Simulation summary

We ran r2SCAN on cubic Pt4Y3Ba8O18 [Pm-3m, cubic] and found that its principal EFG component V_zz at the Ba site is 12.6 ×10²¹ V/m², its EFG asymmetry (Ba) is 0.00, its magnitude of the Ba quadrupole coupling constant is 71.7 MHz, its highest Ba NQR frequency is 35.9 MHz, its principal EFG component V_zz at the Y site is 2.07 ×10²¹ V/m² and its EFG asymmetry (Y) is 0.00. We ran r2SCAN on monoclinic Ru2Mg3La2 [C2/m, monoclinic] and found that its principal EFG component V_zz at the La site is 5.50 ×10²¹ V/m², its EFG asymmetry (La) is 0.36, its magnitude of the La quadrupole coupling constant is 27.4 MHz, its highest La NQR frequency is 5.79 MHz, its principal EFG component V_zz at the Ru site is 4.58 ×10²¹ V/m² and its EFG asymmetry (Ru) is 0.17. When orthorhombic AlCuRuSc [Pmmm, orthorhombic] is calculated with r2SCAN, the principal EFG component V_zz at the Sc site is -2.68 ×10²¹ V/m², the EFG asymmetry (Sc) is 0.41, the magnitude of the Sc quadrupole coupling constant is 14.3 MHz, the highest Sc NQR frequency is 3.00 MHz, the principal EFG component V_zz at the Ru site is 13.7 ×10²¹ V/m² and the EFG asymmetry (Ru) is 0.04. We ran r2SCAN+U+rVV10 on triclinic Cr2MgF12 [P-1, triclinic] and found that its principal EFG component V_zz at the Mg site is -0.36 ×10²¹ V/m², its EFG asymmetry (Mg) is 0.33, its magnitude of the Mg quadrupole coupling constant is 1.75 MHz, its highest Mg NQR frequency is 0.515 MHz, its principal EFG component V_zz at the Cr site is 10.3 ×10²¹ V/m² and its EFG asymmetry (Cr) is 0.67. We ran r2SCAN on tetragonal WGe2 [I4/mmm, tetragonal] and found that its principal EFG component V_zz at the W site is -7.63 ×10²¹ V/m², its EFG asymmetry (W) is 0.00, its principal EFG component V_zz at the Ge site is -0.33 ×10²¹ V/m², its EFG asymmetry (Ge) is 0.00, its magnitude of the Ge quadrupole coupling constant is 1.57 MHz and its highest Ge NQR frequency is 0.262 MHz. We ran r2SCAN on monoclinic Ni4TiZr2Sb4 [Pm, monoclinic] and found that its principal EFG component V_zz at the Ti site is -2.34 ×10²¹ V/m², its EFG asymmetry (Ti) is 0.56, its magnitude of the Ti quadrupole coupling constant is 14.0 MHz and its highest Ti NQR frequency is 2.90 MHz. When rhombohedral RhLa2Te [R-3m, rhombohedral] is calculated with r2SCAN+rVV10, the principal EFG component V_zz at the La site is -2.47 ×10²¹ V/m², the EFG asymmetry (La) is 0.00, the magnitude of the La quadrupole coupling constant is 12.3 MHz, the highest La NQR frequency is 2.63 MHz, the principal EFG component V_zz at the Rh site is -3.85 ×10²¹ V/m² and the EFG asymmetry (Rh) is 0.00. We ran r2SCAN on tetragonal In4Mg2Ca [I4/mmm, tetragonal] and found that its principal EFG component V_zz at the Ca site is 1.62 ×10²¹ V/m², its EFG asymmetry (Ca) is 0.00, its magnitude of the Ca quadrupole coupling constant is 1.60 MHz, its highest Ca NQR frequency is 0.343 MHz, its principal EFG component V_zz at the Mg site is -0.74 ×10²¹ V/m² and its EFG asymmetry (Mg) is 0.00.